B3LYP-D4/C-PCM run on second transition state in the aqueous cleavage of the Si-N bond of Si(NH2)2(OH)-N(SiH3)2 (a cluster model of silicon nitride) by acid hydrolysis with H3O⁺, 3 further explicit waters, etchant at 1 mol/L, associative path; at this point: 3 H transfers finished: distance between the central Si and the leaving N = 1.756 Å, absolute value of the imaginary frequency = 370 cm-1
PBEsol run on Ge(100)-(2×1):H,OH (one of each per dimer, OH at the same end of every dimer in a row), band of the Ge-O stretch of O bonded to Ge and Hf (mixed with the Hf-O stretch of O bonded to Ge and Hf; one mode per cell) at the reacting site after the step O-H* + Hf(NEtMe)4 → O-Hf(NEtMe)3* + HNEtMe, lateral cell size 1.3 nm² (remark: not checked against measurements; the product may have lower forms; rough, from few k-points) finished: IR band intensity per simulation cell (sum over both field directions parallel to the surface) = 260 km/mol
r2SCAN+rVV10 run on amorphous Si40C44H60 (SiC:H, [H] = 42 at.%), reaction Si-C + HF → Si-F + H-C of one molecule with one Si-C bond, at a representative 1.89 Å Si–C bond, with the attacked Si coordinated by 4 C, and the leaving C by 2 H and 2 Si at 105°, 107° and 115° to that bond (remark: this method missed its lab check on reaction energies; the glass is a bond-switching model) finished: ΔG of reaction at 25 °C, 1 bar per gas = 0.60 eV, ΔG of reaction at 400 °C, 1 bar per gas = 1.15 eV, ΔG of reaction at 900 °C, 1 bar per gas = 1.88 eV
transition-state theory on optB88-vdW//r2SCAN+rVV10 run on bare Ru(0001) surface, reaction TiCl4 → TiCl3* + Cl* at a full inhibitor layer of acetylacetone (enol) (bound by Hacac → C5H7O2* + ½ H2; 2.5 per nm²), at a gas pressure of 10 Pa, in a 1.57 nm² simulation cell (remark: not checked against measurements; from a constrained structure, not a true saddle; other bonds change too; the inhibitors move aside, over an unknown barrier; the product can fall back, so it assumes a further step that takes 1 s; the top may be a constrained point on the way into the layer; with estimated vibrations) finished: log₁₀ of the net reaction rate per surface site (s⁻¹) at 150 °C, side reactions ignored = -2.2, log₁₀ of the net reaction rate per surface site (s⁻¹) at 250 °C, side reactions ignored = -4.2, log₁₀ of the net reaction rate per surface site (s⁻¹) at 350 °C, side reactions ignored = -5.6
CCSD(T)//ωB97X-D3(BJ) run on gaseous SMe, name: methanethiyl radical finished: AIE = 9.22 eV, adiabatic electron affinity = 1.81 eV
HSE06 run on LaRu4B4 [P42/n], r2SCAN-optimized geometry finished: vF (Fermi-surface average) = 2.71 ×10⁵ m/s
r2SCAN+rVV10 run on amorphous-phase SrTiO3, reaction Ti-O + H2O → Ti-OH + H-O of one molecule with one Ti-O bond, for one 1.8 Å Ti–O bond chosen for a low-energy transition state, attacked Ti bonded to 5 O, leaving O bonded to 1 Ti and 3 Sr at 94°, 105° and 156° to that bond (remark: this method missed its lab check on reaction energies; a learned potential made the glass; other bonds change too; the search is unsure in glasses with a metal; the molecule splits at another bond first; the attacked bond doesn't fully break) finished: ΔG of reaction at 25 °C, 1 bar per gas = -0.46 eV, ΔG of reaction at 400 °C, 1 bar per gas = 0.17 eV, ΔG of reaction at 900 °C, 1 bar per gas = 0.97 eV
a collision-limit estimate on ωB97M(2)//PBE0-D3(BJ) with Lindemann falloff run on gas-phase reaction CH3F → CH3 + F (remark: not checked against measurements) finished: log k upper limit (base 10, k in s⁻¹) at 300 °C and 100 Pa N2 = -28.2
r2SCAN+rVV10 run on isolated Ni atom on defective free-standing ML GaSe (one V_Se, upper face), adatom arriving from the upper side, at its relaxed position finished: electrons lost by Ni according to Bader charge analysis = -0.24 e, atomic moment of nickel by Hirshfeld analysis = 0.00 μB, total magnetization = 0 μB, r_min(Ni–Ga) = 2.32 Å
a collision-limit estimate on ωB97M-V//PBE0-D3(BJ) run on gas-phase reaction CHF3 → CF3 + H (remark: not checked against measurements) finished: upper bound on log10(k∞/s⁻¹) at 200 °C = -32.3, upper bound on log10(k∞/s⁻¹) at 300 °C = -23.7, upper bound on log10(k∞/s⁻¹) at 400 °C = -17.6
r2SCAN with half a core hole run on InGaZnO4 with an amorphous structure, O atom (neighbours Ga at 2.07 Å (which has 5 O), In at 2.09 Å (5 O), In at 2.13 Å (6 O), Zn at 2.27 Å (5 O)), defect-free, quenched sample 7, rearranged to a lower-energy structure, broadened by 1 eV, energy axis aligned to the experimental ZnO peak (remark: such values missed their lab check; a learned potential made the glass) finished: O K-edge absorption threshold (taken at a cross-section of 0.25 Mb) = 531.08 eV, center of gravity of the O K-edge absorption from 528 to 548 eV = 538.48 eV, energy of the 1st of 2 peaks in the oxygen K-edge X-ray absorption spectrum = 534.6 eV, O K-edge XAS peak position (peak 2 of 2) = 540.6 eV
r2SCAN+rVV10 run on HCHO adsorption on Si(100)-2×1 with a single Cl on each atom of every dimer, molecular adsorption, coverage 0.85 nm⁻² (remark: at best metastable, as a reacted form is lower in r2SCAN+rVV10) finished: adsorption-induced deformation energy of the surface = 0.00 eV, ΔE_def of the adsorbate = 0.00 eV, adsorbate-slab interaction energy, excluding deformation energies = -0.17 eV, dispersion component of the adsorption energy from the nonlocal correlation functional = -0.09 eV, ZPE change on adsorption = 0.03 eV, maximum adsorbate vibrational wavenumber (harmonic approximation) = 2914 cm-1
transition-state theory on rev-vdW-DF2//r2SCAN+rVV10 run on amorphous MoO3 with 4.1 OH per nm² (a model of molybdenum's native oxide), reaction O-H* + Ru(tmm)(CO)3 → O-Ru(CO)3(tmm·H)* (Ru(tmm)(CO)3 = tricarbonyl(trimethylenemethane)ruthenium) at a full inhibitor layer of (dimethylamino)trimethylsilane (bound by SiMe3(NMe2) + H* → SiC3H9* + C2H7N; 2.7 per nm²), 1.46 nm² cell, gas at 10 Pa (remark: not checked against measurements; a higher saddle may lie on the way; a surface atom is drawn up, over an unknown barrier; an unconfirmed saddle; one patch of a glass that a learned potential made; with estimated vibrations) finished: kB T² d ln k/dT for the reaction from the adsorbed state at 250 °C = 1.56 eV, log10 of the forward rate constant from the adsorbed state (s⁻¹) at 250 °C = -1.9, log10(k_rev/s⁻¹) at 250 °C = 4.1, log10 of the forward rate per site in s⁻¹ at 250 °C, ignoring the reverse reaction = -12.2
rev-vdW-DF2 run on CH2C* → CH2* + C* on Si-terminated Mo5Si3(110) (remark: not checked against measurements) finished: reaction energy with each species adsorbed separately = 0.80 eV
PBEsol run on wurtzite AlN, (0001) film at +1% biaxial strain (remark: the same calculation in r2SCAN+rVV10 missed its lab check) finished: high-frequency dielectric constant perpendicular to the c axis = 4.57, out-of-plane optical dielectric constant (parallel to c) = 4.78
r2SCAN+rVV10 run on zinc blende AlN with B on 16.7% of the cation sites and Y on 16.7% of the cation sites, stress-free, one quasi-random Al32B8Y8N48 cell (remark: not checked against measurements) finished: unit-cell edge length a = 4.420 Å
r2SCAN run on monoclinic HfO2 [P21/c], carbon–hydrogen defect pair (C_O–H_i), charge -1, at a 4-fold site of O, C1 symmetry, local vibrational mode: the highest of 2, mainly a stretch of C-H finished: harmonic vibrational frequency = 2922 cm-1, ω_harm (defect H → D) = 2150 cm-1, harmonic vibrational wavenumber after ¹²C → ¹³C isotopic substitution of the defect's C = 2913 cm-1
TASK on r2SCAN+rVV10 geometries run on parallel-plate capacitor of wurtzite-type Al0.67Sc0.33N(0001) with both Al(111) plates grounded, 8 cation planes thick, ordered alloy with zigzag chains of the rarer cation, fcc Al strained to fit the film, abrupt single-domain model, with 1/3 N removed for each outermost cation at its top interface (remark: not checked against measurements; an electrode reconstructed; such voltages were far off in lab checks, mostly with the wrong sign) finished: built-in bias from the top-minus-bottom electron barrier difference at zero electric displacement = -0.37 V
r2SCAN+rVV10 run on hydroxylated α-Al2O3 (0001) facet with bridge-bonded OH at a surface concentration of 15.3/nm², P atom (bonded to 5 F, and to O of the surface) of intact adsorbed PF5, adsorbed at an areal density of 0.73/nm² (remark: at best metastable, as a reacted form is lower; a bond of the surface opens) finished: shortest P–F bond length = 1.58 Å, longest P–F bond = 1.63 Å, adsorbate–surface P–O bond length = 1.78 Å, height relative to the topmost heavy atom of the surface before adsorption = 2.3 Å
HSE06 run on AlAs, rhodium-for-aluminum substitution (RhAl) (remark: less sure for a partly filled d or f shell; a charge may not be stable) finished: (1−/2−) double acceptor level above the valence band = 2.02 eV, (1−/2−) double acceptor level below the conduction band = 0.07 eV
RPBE//rev-vdW-DF2 run on surface reaction CH2CNCH_ads → CHCNCH_ads + H_ads on single-crystal Ir(111) finished: activation barrier relative to the adsorbed reactant = 0.47 eV
PBEsol run on antipolar orthorhombic (Pbca) HfO2 with Ca on 3.12% of the cation sites and compensating vacancies on 1.56% of the O sites, clamped to the polar phase's (001) plane at +1% biaxial strain, in its own lowest orientation, one quasi-random Hf31CaO63 cell (remark: not checked against measurements) finished: ΔE relative to the polar Pca2_1 film = -19.1 meV per formula unit
r2SCAN+rVV10//rev-vdW-DF2 run on the reaction Si2H6* → SiH3SiH2* + H* on Rh(111) precovered with 4.0 Cl per nm², 1.01 nm² cell (remark: the same calculation in rev-vdW-DF2 missed its lab check on clean surfaces' barriers; it may split as it lands; the saddle is mainly another motion than the bond's breaking; the slab's lower magnetic state isn't used; the top lies below the separated reactants or products) finished: activation barrier relative to the adsorbed reactant = -0.02 eV
PBE0-D3(BJ)//ωB97X-D3(BJ) run on the gas-phase dissociative ionization e⁻ + Zr(O)H2 → Zr(O)H + H⁺ + 2 e⁻ (remark: not checked against measurements) finished: thermochemical threshold at 0 K = 16.47 eV
r2SCAN (VASP) run on GaSb [F-43m], Sb substituting for Ga at the (110) antiphase boundary, defect charge of 0 finished: defect relaxation volume away from the fault, in the bulk-like region = 22.0 Å^3
r2SCAN+rVV10//rev-vdW-DF2 run on adsorbed Si3H8 + adsorbed Cl → adsorbed SiH3SiH2SiH2 + adsorbed HCl on Si-terminated NiSi2(111) (remark: the same calculation in rev-vdW-DF2 missed its lab check) finished: activation barrier from reactants adsorbed at infinite separation = 1.55 eV
HSE06-D3(BJ)//r2SCAN+rVV10 with a CCSD(T) cluster correction run on (101) surface of α-cristobalite SiO2 with a single-silanol density of 4.9 nm⁻², etch step (*O)3SiF + CH3F(g) → (*O)2SiF2 + *OCH3 (CH3F breaking the Si-O back bond), periodic slab with a lateral area of 1.63 nm² (remark: not checked against measurements) finished: E_ads of the reactant (negative if bound) = -0.41 eV, relative energy of the product (separated reactants = 0) = 0.22 eV
r2SCAN run on antiphase boundary on (1 1 0) with displacement vector 1/2[1 -1 0] in L12 Al3Sc finished: distance from the center of the largest interstitial hole to the nearest nucleus = 2.05 Å
r2SCAN+rVV10 run on Cu native-oxide surrogate, Cu2O(100) with 5.6 bridging OH per square nanometer, reaction C4H10O3P* + H2 → BuPO3H2 + H* at a full inhibitor layer of butylphosphonic acid (bound by BuPO3H2 + OH* → PC4H10O3* + H2O; 5.6 per nm²), lateral cell area: 1.43 nm² (remark: this method missed its lab check on layers' densities and losses) finished: reaction energy to the adsorbed products, relative to the separated reactants = 0.60 eV, reaction energy including product desorption, relative to the separated reactants = 1.66 eV, byproduct desorption energy, E_des = 1.06 eV
B2GP-PLYP-D3(BJ)//ωB97X-D3(BJ) run on gaseous InMe3(OMe2), name: (dimethyl ether)trimethylindium (remark: not checked against measurements; the ion is at best metastable) finished: E(neutral) − E(anion) at the optimised anion geometry (weakly bound fragments) = 1.05 eV
rev-vdW-DF2//r2SCAN+rVV10 run on fluorinated β-Ga2O3(010), with 11.6 F per nm², ligand transfer F* + Hhfac → hfac* + HF, which hands hfac to a top Ga atom (originally bonded to 3 F and 2 O), 1.37 nm² cell (remark: r2SCAN+rVV10 missed its lab check on barriers; a lower path may exist; the surface is metastable, as it has a lower form) finished: activation energy Ea, referenced to the adsorbed state = 0.74 eV, saddle-point energy relative to the separated reactants = -0.37 eV, backward barrier from the adsorbed product state = 0.62 eV, overall activation barrier including product desorption (maximum energy increase from any state to a subsequent one) = 0.84 eV
rev-vdW-DF2 run on sublimation of W4Cl16S4, P21/c phase, molecular solid, 2 formula units in each primitive cell (remark: this method missed its lab check on differences between like compounds) finished: zero-point energy change on sublimation = -4.5 kJ mol⁻¹